DFT results

Ga7P2As5 (R3m) / PET-OMAD-S (machine-learned potential) / bulk modulus K: 67 GPa
Li2Zn2PSb (R3m) / r2SCAN / elastic stiffness coefficient c13: 26.26 GPa / elastic stiffness coefficient c33: 124.0 GPa / elastic stiffness coefficient c44: 38.64 GPa / Hill-averaged Poisson ratio: 0.223 / isotropic aggregate VP: 4.882 km s⁻¹ / speed of sound (shear waves, polycrystal): 2.914 km s⁻¹